{"formula": "product complex (PC) for RhCl(CO)2 + HBr → RhBr(CO)2 + HCl (protolysis, gas phase)", "case": "multiplicity: singlet", "xc": "ωB97X-D3(BJ)", "r_Rh–Cl (bond cleaved in the reaction) [Å]": 2.45, "Mayer bond index of the Rh-Cl bond that the reaction cleaves": 0.41, "r_H–Br (bond cleaved in the reaction) [Å]": 2.25, "Mayer bond index of the H-Br bond that the reaction cleaves": 0.12, "r_Rh–Br (bond formed during the reaction) [Å]": 2.46, "Mayer bond index of the Rh-Br bond that the reaction creates": 0.66}
{"formula": "reaction H2* + F* → HF* + H* on Si-terminated Mo5Si3(110)", "xc": "harmonic transition-state theory on r2SCAN+rVV10//rev-vdW-DF2", "remark": "the same calculation in rev-vdW-DF2 missed its lab check on barriers; DFT didn't follow the whole path", "log10 of the forward rate coefficient in s⁻¹ per surface site at 200 °C, for unit coverages of the reactants": 0.6, "log10 of the forward rate coefficient in s⁻¹ per surface site at 300 °C, for unit coverages of the reactants": 2.3, "log10 of the forward rate coefficient in s⁻¹ per surface site at 400 °C, for unit coverages of the reactants": 3.5, "300 °C reverse rate constant per site at unit coverages, log10(k/s⁻¹)": 8.7}
{"formula": "α-cristobalite SiO2(101) with 4.9 single silanols per nm²", "case": "band of the umbrella of CH3 bonded to C (one mode per cell) at the reacting site before the step O-Hf(NEtMe)(OH)2* + H2O → O-Hf(OH)3* + HNEtMe (earlier: Hf(NEtMe)4 binds at O-H and loses NEtMe as HNEtMe, then H2O replaces the grafted group's NEtMe with OH, releasing HNEtMe (twice)), 1.6 nm² cell", "xc": "r2SCAN+rVV10", "remark": "not checked against measurements", "IR intensity per cell with the field normal to the surface [km/mol]": 0.1}
{"formula": "zinc-blende Si0.5Ge0.5", "sg": "F-43m", "case": "complex formed by phosphorus incorporated on the germanium sublattice and antimony incorporated on the silicon sublattice, an ordered alloy, charge +1, spin 1/2, about C3v symmetry, nucleus: Sb with 3 Ge at 2.61 Å and 1 P at 2.76 Å, part of the defect, 2.76 Å from the atom with the most spin", "xc": "DD-PBE0 on HSE06 geometries", "electric quadrupole coupling eQV_zz/h of the antimony-121 nucleus [MHz]": -145, "Voronoi spin population of the atom [electrons]": 0.202}
{"formula": "hexagonal osmium (Os)", "sg": "P63/mmc", "case": "substitutional nickel", "xc": "PBEsol on r2SCAN geometries", "remark": "not checked against measurements", "solution energy of Ni relative to bulk Ni [eV]": 0.67}
{"formula": "acid hydrolysis of the Si–C bond in the low-k organosilicate cluster model Si(OH)3-CH3 by aqueous H3O⁺", "case": "1 further explicit water, etchant at 1 mol/L, dissociative path", "xc": "DLPNO-CCSD(T)/CBS//B3LYP-D4 plus ωB97M-V/SMD solvation", "remark": "this method missed its lab check; with so few waters the separated reactants lie too high, so the etchant seems too reactive", "reactant-complex free energy at 25 °C, referenced to the free reactants [kJ/mol]": 19.2, "Gibbs energy of the first transition state relative to the separated reactants (Si-C breaks and H transfer, 25 °C) [kJ/mol]": 164.6, "Gibbs energy of the first intermediate relative to the separated reactants (with the bond broken and nothing in its place, 25 °C) [kJ/mol]": 134.3, "G_IM2 − ΣG(isolated reactants) at 25 °C (bond-cleaved intermediate with the vacated site unoccupied) [kJ/mol]": 140.6, "product-complex free energy at 25 °C, referenced to the free reactants [kJ/mol]": -46.4}
{"formula": "tetragonal perovskite barium titanate", "case": "vanadium incorporated on the titanium sublattice", "xc": "DD-RSH-CAM", "remark": "the perfect host is probably unstable at 0 K; a charge may not be stable; less sure for a partly filled d or f shell; this method missed its lab check", "transition level ε(+/0) measured from the VBM [eV]": 1.95, "transition level ε(+/0) measured down from the CBM [eV]": 2.37, "transition level ε(0/-) measured from the VBM [eV]": 2.36, "transition level ε(0/-) measured down from the CBM [eV]": 1.96, "transition level ε(-/3-) measured from the VBM [eV]": 3.20, "transition level ε(-/3-) measured down from the CBM [eV]": 1.11}
{"formula": "orthorhombic silicon carbodiimide nitride (Si2CN4)", "sg": "Aea2", "case": "platinum incorporated on the carbon sublattice", "xc": "DD-RSH-CAM", "ZPL for capture of a valence-band hole (initial charge state -1) [eV]": 3.82, "structural relaxation energy after a defect of charge -1 captures a hole [eV]": 1.80, "average phonon energy ⟨ħω⟩ for hole trapping at a defect of charge -1 [meV]": 72, "classical energy barrier for hole capture by multiphonon emission at charge -1 [eV]": 0.57, "photoluminescence peak energy for radiative recombination of a valence-band hole with the defect in charge state -1 [eV]": 2.02, "PL band width W(300 K) for hole capture by the -1 state [eV]": 0.90}